Relaxed structures from a DFT study of the aqueous equilibrium [Ni(CH2N5)2(H2O)4] ⇌ [Ni(CH2N5)2(OH)(H2O)3]⁻ + H⁺; ligand, in any protonation state: 5-aminotetrazolate

They can include metastable forms and fragments. Learned potentials proposed many of the starting structures.

A dissolved species (2 C, 11 H, 10 N, 1 Ni and 4 O atoms, charge -1, triplet), relaxed in B3LYP-D4 in a continuum of water:
28
pbc="F F F"
Ni 0.214 0 0.134
N -0.789 -3.143 1.37
C -1.042 -2.041 2.141
N -1.63 -2.037 3.349
N -1.607 -0.749 3.747
N -1.041 -0.014 2.842
N -0.67 -0.795 1.805
H -1.408 -3.934 1.526
H -0.597 -2.911 0.386
N -0.436 2.299 -2.588
C 0.831 1.815 -2.387
N 1.182 0.988 -1.39
N 2.517 0.826 -1.512
N 2.94 1.513 -2.528
N 1.91 2.154 -3.11
H -0.631 2.617 -3.534
H -1.179 1.742 -2.166
O 0.276 1.817 1.33
O -0.217 -1.665 -0.986
O 2.18 -0.6 0.763
O -1.799 0.358 -0.802
H -0.188 2.556 0.907
H -0.28 1.547 2.099
H 0.329 -1.667 -1.784
H 2.448 -0.175 1.592
H 2.718 -0.169 0.054
H -2.51 0.223 -0.156
H -1.52 -0.557 -1.103

A dissolved species (2 C, 9 H, 10 N, 1 Ni and 3 O atoms, charge -1, triplet), relaxed in B3LYP-D4 in a continuum of water:
25
pbc="F F F"
Ni -0.371 0.649 1.24
N 1.698 1.418 -3.638
C 1.63 1.25 -2.276
N 0.491 1.113 -1.583
N 0.906 0.909 -0.324
N 2.206 0.921 -0.253
N 2.706 1.135 -1.472
H 2.562 1.835 -3.976
H 0.867 1.821 -4.064
N -2.43 -1.984 -0.071
C -1.287 -2.284 0.623
N -0.473 -1.375 1.185
N 0.477 -2.088 1.828
N 0.247 -3.352 1.655
N -0.856 -3.523 0.902
H -2.486 -1.028 -0.419
H -2.744 -2.697 -0.723
O -1.441 1.49 2.59
O 1.423 0.403 2.458
O -1.898 0.963 -0.263
H 2.126 0.605 1.806
H -0.99 1.497 3.447
H -2.439 1.756 -0.12
H -1.335 1.147 -1.053
H 1.411 -0.583 2.5

A dissolved species (2 C, 11 H, 10 N, 1 Ni and 4 O atoms, charge -1, triplet), relaxed in B3LYP-D4 in a continuum of water:
28
pbc="F F F"
Ni 0.257 -0.659 -0.342
N 0.825 0.888 2.648
C -0.029 -0.205 2.687
N -0.527 -0.781 3.783
N -1.232 -1.838 3.329
N -1.171 -1.896 2.031
N -0.408 -0.88 1.588
H 0.521 1.612 1.978
H 0.997 1.283 3.571
N -1.196 1.01 -2.76
C -0.891 1.797 -1.667
N -0.299 1.301 -0.569
N -0.112 2.352 0.248
N -0.559 3.425 -0.335
N -1.061 3.118 -1.55
H -1.807 1.459 -3.438
H -1.515 0.07 -2.467
O 0.675 -2.863 -0.48
O -1.35 -1.463 -1.313
O 2.205 -0.218 0.47
O 1.179 -0.562 -2.318
H -0.23 -2.75 -0.887
H 0.512 -3.28 0.38
H -2.098 -1.507 -0.701
H 2.039 0.236 1.333
H 2.693 0.428 -0.065
H 0.568 -0.007 -2.85
H 2.015 -0.069 -2.302

A dissolved species (2 C, 9 H, 10 N, 1 Ni and 3 O atoms, charge -1, triplet), relaxed in B3LYP-D4 in a continuum of water:
25
pbc="F F F"
Ni 1.212 0.099 0.803
N -1.619 -2.782 -2.69
C -1.073 -2.372 -1.497
N -1.362 -2.924 -0.302
N -0.682 -2.197 0.59
N -0.027 -1.265 -0.039
N -0.239 -1.331 -1.361
H -1.94 -3.747 -2.703
H -1.084 -2.529 -3.517
N -0.02 3.15 -0.677
C -0.582 2.663 0.473
N -0.168 1.562 1.123
N -0.938 1.49 2.232
N -1.766 2.486 2.242
N -1.578 3.253 1.152
H -0.62 3.754 -1.232
H 0.525 2.475 -1.211
O 1.575 0.72 -1.249
O 3.081 -0.228 1.059
O 0.582 -0.707 2.735
H 2.488 0.544 -1.527
H 1.014 0.053 -1.714
H 3.256 -0.631 1.921
H -0.115 -0.037 2.936
H 0.081 -1.498 2.454

A dissolved species (2 C, 11 H, 10 N, 1 Ni and 4 O atoms, charge -1, triplet), relaxed in B3LYP-D4 in a continuum of water:
28
pbc="F F F"
Ni -0.411 -0.85 0.215
N -0.321 2.777 -0.427
C -1.379 2.002 -0.815
N -1.525 0.691 -0.564
N -2.755 0.372 -1.029
N -3.303 1.428 -1.544
N -2.472 2.48 -1.434
H -0.165 3.626 -0.961
H 0.519 2.321 -0.081
N 2.111 1.36 1.157
C 2.36 0.555 0.076
N 1.448 -0.29 -0.427
N 2.019 -0.832 -1.521
N 3.21 -0.338 -1.666
N 3.468 0.544 -0.679
H 2.935 1.726 1.626
H 1.376 0.983 1.774
O 0.482 -2.575 1.369
O -0.465 -1.977 -1.648
O -0.107 -0.165 2.11
O -2.323 -1.785 0.608
H 0.41 -1.84 2.037
H 1.429 -2.658 1.178
H 0.461 -1.845 -1.958
H -0.556 -2.931 -1.499
H -0.943 0.052 2.546
H -2.887 -1.206 0.043
H -2.62 -1.625 1.517

A dissolved species (2 C, 9 H, 10 N, 1 Ni and 3 O atoms, charge -1, triplet), relaxed in B3LYP-D4 in a continuum of water:
25
pbc="F F F"
Ni 0.54 0.426 1.286
N 0.584 1.047 -4.014
C 0.977 0.65 -2.759
N 0.326 0.956 -1.627
N 1.019 0.31 -0.679
N 2.02 -0.344 -1.19
N 2.03 -0.155 -2.513
H 1.321 1.04 -4.715
H 0.017 1.891 -4.041
N -2.974 -0.391 1.182
C -2.036 -1.384 1.271
N -0.71 -1.181 1.363
N -0.169 -2.412 1.507
N -1.114 -3.297 1.497
N -2.309 -2.696 1.351
H -3.866 -0.669 0.783
H -2.621 0.51 0.863
O -1.031 1.767 0.608
O 2.15 -1.008 1.645
O 1.273 1.811 2.387
H -0.896 2.674 0.927
H -0.815 1.781 -0.356
H 2.581 -1.037 0.768
H 1.594 -1.825 1.669
H 2.11 1.536 2.788

A dissolved species (2 C, 11 H, 10 N, 1 Ni and 4 O atoms, charge -1, triplet), relaxed in B3LYP-D4 in a continuum of water:
28
pbc="F F F"
Ni -0.921 0.486 -0.123
N 1.545 -0.648 2.036
C 1.531 0.722 1.765
N 0.662 1.281 0.915
N 0.932 2.595 0.929
N 1.901 2.816 1.773
N 2.308 1.655 2.319
H 1.817 -1.2 1.218
H 2.169 -0.876 2.811
N 0.124 -2.938 -0.781
C 0.645 -1.899 -1.509
N 0.275 -0.615 -1.384
N 0.964 0.051 -2.335
N 1.709 -0.786 -2.988
N 1.54 -2.029 -2.5
H -0.322 -2.673 0.094
H 0.718 -3.761 -0.716
O -0.634 2.119 -1.537
O -1.098 -1.122 1.303
O -2.431 1.441 0.846
O -2.833 -0.193 -1.086
H 0.069 1.694 -2.086
H -0.162 2.774 -0.99
H -1.81 -0.912 1.928
H -0.256 -1.09 1.827
H -2.39 2.392 0.675
H -3.113 0.515 -0.437
H -2.939 0.199 -1.966

A dissolved species (2 C, 7 H, 10 N, 1 Ni and 2 O atoms, charge -1, singlet), relaxed in B3LYP-D4 in a continuum of water:
22
pbc="F F F"
Ni 0.344 0.192 -0.086
N -4.023 -2.501 0.766
C -3.089 -1.724 0.125
N -1.886 -1.418 0.623
N -1.364 -0.599 -0.305
N -2.19 -0.415 -1.296
N -3.298 -1.114 -1.061
H -4.725 -2.914 0.157
H -3.648 -3.155 1.448
N 2.744 2.129 -1.668
C 2.888 1.772 -0.358
N 2.033 0.977 0.315
N 2.566 0.821 1.551
N 3.675 1.483 1.609
N 3.919 2.097 0.434
H 3.255 2.96 -1.951
H 1.776 2.061 -1.996
O 0.683 -1.087 1.325
O 0.062 1.37 -1.467
H -0.173 -1.392 1.693
H 1.233 -0.672 2.022
H -0.782 1.129 -1.881

A dissolved species (2 C, 7 H, 10 N, 1 Ni and 2 O atoms, charge -1, singlet), relaxed in B3LYP-D4 in a continuum of water:
22
pbc="F F F"
Ni 0.182 0.137 -0.022
N -1.29 -2.903 -0.543
C -1.83 -2.052 0.324
N -1.366 -0.825 0.638
N -2.19 -0.319 1.585
N -3.12 -1.143 1.868
N -2.923 -2.236 1.096
H -1.805 -3.733 -0.82
H -0.567 -2.46 -1.149
N 1.467 3.306 0.185
C 2.142 2.346 -0.517
N 1.715 1.076 -0.679
N 2.623 0.483 -1.488
N 3.54 1.345 -1.786
N 3.28 2.532 -1.199
H 2.038 4.085 0.5
H 0.842 2.891 0.888
O 0.134 1.27 1.471
O 0.248 -0.998 -1.516
H 1.119 -0.864 -1.923
H -0.694 1.103 1.944
H -3.546 -3.042 1.145

A dissolved species (2 C, 7 H, 10 N, 1 Ni and 2 O atoms, charge -1, singlet), relaxed in B3LYP-D4 in a continuum of water:
22
pbc="F F F"
Ni -0.355 0.051 0.354
N 4.324 0.845 -1.858
C 3.276 0.897 -0.97
N 2.067 0.367 -1.192
N 1.412 0.601 -0.049
N 2.167 1.227 0.816
N 3.36 1.434 0.265
H 5.036 1.558 -1.72
H 4.057 0.733 -2.833
N -3.18 -1.418 -1.024
C -3.123 -1.13 0.309
N -4.096 -1.354 1.203
N -3.634 -0.858 2.368
N -2.453 -0.358 2.208
N -2.089 -0.51 0.912
H -2.256 -1.454 -1.465
H -3.832 -2.153 -1.284
O -0.33 1.222 1.897
O -0.424 -1.022 -1.134
H 0.579 1.343 2.233
H -0.904 0.836 2.593
H 0.396 -0.858 -1.628

A dissolved species (2 C, 7 H, 10 N, 1 Ni and 2 O atoms, charge -1, singlet), relaxed in B3LYP-D4 in a continuum of water:
22
pbc="F F F"
Ni 0.382 0.008 0.19
N -2.623 -0.347 1.691
C -1.583 0.217 2.383
N -1.624 0.612 3.659
N -0.373 1.034 3.939
N 0.395 0.908 2.904
N -0.34 0.389 1.895
H -2.574 -0.246 0.68
H -3.545 -0.143 2.07
N 0.55 1.226 -3.079
C 1.141 0.046 -2.739
N 1.164 -0.469 -1.494
N 1.905 -1.6 -1.58
N 2.296 -1.754 -2.801
N 1.84 -0.745 -3.567
H 0.312 1.336 -4.06
H -0.14 1.547 -2.394
O 1.598 -1.285 0.995
O -0.741 1.217 -0.621
H 1.178 -1.887 1.631
H 1.933 -1.833 0.241
H -1.153 1.77 0.057

A dissolved species (2 C, 7 H, 10 N, 1 Ni and 2 O atoms, charge -1, singlet), relaxed in B3LYP-D4 in a continuum of water:
22
pbc="F F F"
Ni 0.158 -0.243 0.287
N -1.01 2.602 -3.908
C -0.933 1.529 -3.054
N -0.357 1.558 -1.848
N -0.461 0.289 -1.422
N -1.061 -0.461 -2.304
N -1.376 0.29 -3.356
H -0.964 3.515 -3.463
H -1.741 2.536 -4.612
N 0.632 -2.991 2.345
C 0.86 -1.727 2.807
N 0.754 -0.61 2.059
N 1.122 0.414 2.866
N 1.43 -0.066 4.027
N 1.281 -1.406 4.038
H 0.033 -3.01 1.513
H 0.43 -3.685 3.058
O -0.725 -1.851 0.191
O 1.144 1.418 0.377
H -1.1 -1.918 -0.701
H 0.714 2.081 -0.204
H 1.172 1.734 1.304

A dissolved species with 12 outer waters (2 C, 35 H, 10 N, 1 Ni and 16 O atoms, charge -1, triplet), relaxed in B3LYP-D4 in a continuum of water:
64
pbc="F F F"
Ni -0.36 -0.51 -0.29
N -0.046 -3.521 1.325
C -0.867 -2.615 1.927
N -1.416 -2.728 3.147
N -2.114 -1.591 3.329
N -1.988 -0.829 2.288
N -1.204 -1.43 1.382
H -0.129 -4.478 1.653
H 0.008 -3.385 0.304
N -0.752 2.384 -2.359
C 0.13 1.402 -2.761
N 0.469 0.333 -2.026
N 1.398 -0.314 -2.758
N 1.622 0.336 -3.856
N 0.841 1.427 -3.896
H -1.099 2.97 -3.129
H -1.516 2.006 -1.797
O -0.432 1.347 0.798
O -0.365 -2.35 -1.208
O 1.612 -0.785 0.56
O -2.303 0.05 -1.061
H 0.137 2.069 0.459
H -0.199 1.259 1.756
H 0.213 -2.3 -1.982
H 1.608 -1.009 1.516
H 2.087 0.088 0.504
H -2.878 0.388 -0.335
H -2.703 -0.8 -1.368
O 4.73 0.427 -1.516
H 4.277 -0.453 -1.507
H 4.607 0.755 -2.419
O 0.569 3.222 -5.934
H 0.38 2.728 -6.746
H 0.718 2.525 -5.228
O 1.028 3.404 -0.447
H 0.88 4.295 -0.097
H 0.367 3.276 -1.174
O -3.708 0.981 1.144
H -3.426 1.897 1.291
H -3.088 0.429 1.693
O -2.822 -2.479 -1.919
H -1.826 -2.513 -1.656
H -3.278 -3.047 -1.28
O -1.109 -4.688 5.063
H -1.213 -3.971 4.376
H -0.315 -4.44 5.559
O 1.716 -1.221 3.316
H 2.607 -1.284 3.694
H 1.216 -1.951 3.715
O 2.977 1.53 0.333
H 2.387 2.22 -0.036
H 3.602 1.275 -0.384
O -1.809 0.503 5.194
H -1.493 0.229 6.069
H -2.02 -0.336 4.722
O -1.664 4.166 -4.631
H -2.455 3.795 -5.049
H -0.912 3.86 -5.196
O 0.31 1.194 3.434
H -0.43 1.017 4.057
H 0.841 0.369 3.453
O 3.226 -1.91 -1.422
H 2.575 -1.479 -2.033
H 2.796 -1.738 -0.558

A dissolved species with 12 outer waters (2 C, 35 H, 10 N, 1 Ni and 16 O atoms, charge -1, triplet), relaxed in B3LYP-D4 in a continuum of water:
64
pbc="F F F"
Ni 0.906 0.269 -0.189
N 1.249 -2.596 1.829
C 0.568 -1.53 2.355
N -0.002 -1.487 3.57
N -0.492 -0.242 3.677
N -0.243 0.436 2.6
N 0.43 -0.347 1.735
H 0.978 -3.499 2.211
H 1.301 -2.555 0.798
N -0.558 1.85 -3.071
C 0.795 1.588 -3.067
N 1.457 1.05 -2.032
N 2.752 1.035 -2.397
N 2.863 1.54 -3.584
N 1.652 1.903 -4.044
H -0.955 1.958 -4.002
H -1.084 1.204 -2.473
O 0.591 2.278 0.586
O 1.171 -1.664 -0.796
O 3.043 0.422 0.289
O -1.169 0.205 -0.786
H 0.061 2.887 0.001
H 0.08 2.161 1.408
H 1.699 -1.69 -1.605
H 3.205 1.282 0.752
H 3.403 0.553 -0.615
H -1.782 0.546 -0.094
H -1.385 -0.753 -0.9
O -2.464 -3.007 3.322
H -1.597 -2.623 3.57
H -3.043 -2.218 3.194
O 1.863 2.955 -6.602
H 1.487 2.32 -7.229
H 1.67 2.574 -5.702
O -2.655 0.288 5.328
H -1.811 0.177 4.813
H -2.739 1.242 5.474
O -0.738 3.889 -1.108
H -1.663 4.036 -0.858
H -0.777 3.286 -1.892
O -4.31 -5.34 0.046
H -3.466 -4.933 0.371
H -4.981 -4.656 0.187
O -2.707 1.085 1.326
H -3.061 1.988 1.308
H -1.904 1.128 1.89
O -1.948 -4.275 0.919
H -2.124 -3.775 1.752
H -1.668 -3.606 0.25
O 4.008 -1.651 1.921
H 3.769 -0.907 1.327
H 3.152 -2.121 2.023
O -4.028 -0.706 3.108
H -3.665 -0.121 2.41
H -3.671 -0.317 3.939
O -1.207 -2.489 -1.041
H -0.198 -2.241 -1.015
H -1.382 -2.843 -1.925
O 3.102 2.864 1.502
H 2.174 2.88 1.169
H 3.57 3.54 0.99
O 4.556 2.263 -5.753
H 3.77 2.554 -6.258
H 4.152 1.95 -4.911
